With DFT (r2SCAN), we obtain for Mn at the Σ5 (001) twist boundary in face-centred cubic Cu (one segregated atom for every 0.64 nm² of boundary) (remark: not checked against measurements) a free-surface segregation energy from a substitutional site in bulk Cu (negative if bound) (solute at its most stable site on either fracture surface) of -0.17 eV.